formula  symmetry  case  method  result
MgZn2F6  P-31m  at 12 GPa  HSE06+BSE  binding energy of the lowest direct exciton 1.573 eV; energy of the lowest bright exciton 6.583 eV; refractive index at 589 nm with excitons 1.532
Lu4S3O4  Amm2  -  DFT-PBEsol  volume 15.5 Å³/atom